Simulation summary

crystal & space group & case & functional & remark & result \\
\hline
lanthanum chromate(V) & P21/c & (011) slab, terminated by O over O and LaCr & r2SCAN+U & - & surface energy per unit area 0.52 J/m2 \\
(001)-oriented MnMgSi$_{2}$O$_{6}$ surface & #15 & O-terminated, with O and SiO beneath & r2SCAN+U & - & m$_{loc}$ of the uppermost Mn sites 4.14 μ_B \\
monoclinic zirconium dioxide & - & nearest-neighbor Mg$_{\mathrm{Zr}}$–Sc$_{\mathrm{Zr}}$ pair & PBE0 & the host may rearrange around Mg_Zr–Sc_Zr(0) & E(0/-1) - E$_{VBM}$ 1.59 eV \\
(01$\bar{1}$2)-oriented NiFeTi$_{2}$Sb$_{2}$ surface & #160 & terminated by 2 Ti, with FeNi beneath, from the bulk band edges & r2SCAN & - & EA 2.81 eV \\
C15 YIr2 & Fd-3m & neutral Ir vacancy, Ir-rich & r2SCAN & - & unrelaxed E$_{form}$ 2.56 eV; net magnetic moment change Δμ 0.0 μ_B \\
sulvanite NbCu$_{3}$Te$_{4}$ & #215 & vanadium dopant on a niobium site & HSE06 & - & E(0/-1) - E$_{VBM}$ 0.88 eV; E$_{CBM}$ - E(0/-1) 0.64 eV; E(-1/-2) - E$_{VBM}$ 1.47 eV; E$_{CBM}$ - E(-1/-2) 0.06 eV \\
caesium tetrafluoroborate (CsBF$_{4}$) & #62 & point defect Sr$_{\mathrm{Cs}}$ & r2SCAN with HSE06 band edges & further charges may be stable & unpaired electron number in the q = +1 state 0.00; unpaired electron number in the q = 0 state 1 \\
zincblende zinc(II) selenide & #216 & nearest-neighbor V$_{\mathrm{Zn}}$–V$_{\mathrm{Zn}}$ pair & HSE06 & v_Zn–v_Zn(0) can rearrange into a lower defect; the host may rearrange around v_Zn–v_Zn(0); v_Zn–v_Zn can rearrange into a lower defect & pair binding energy (isolated defects minus complex) for neutral pair from neutral constituents 1.40 eV \\
rock-salt CaS & Fm-3m & Li on Ca's site & r2SCAN with HSE06 band edges & further charges may be stable & photoluminescence linewidth at 300 K for recombination of a conduction-band electron with the defect in charge state 0 0.39 eV \\
beta-gallium(III) oxide & - & nearest-neighbor N$_{\mathrm{O}}$–Li$_{\mathrm{i}}$ pair & HSE06 & - & pair binding energy (isolated defects minus complex) for Fermi level at the host's own trapped hole's level -2.63 eV; pair binding energy (isolated defects minus complex) for Fermi energy at mid-gap 0.18 eV; pair binding energy (isolated defects minus complex) for Fermi energy at the conduction band edge 0.56 eV; pair binding energy (isolated defects minus complex) for neutral pair from neutral constituents 2.27 eV \\
TlTeF$_{5}$ & #62 & - & r2SCAN+rVV10 & - & E_above_hull 0.0 meV atom⁻¹; cohesive energy 3.58 eV/atom; mass density 6.08 g/cc; ΔE$_{f}$ with SOC -2.208 eV/atom \\
strontium peroxide (SrO$_{2}$) & #15 & - & r2SCAN & - & theoretical E$_{gap}$ 3.59 eV \\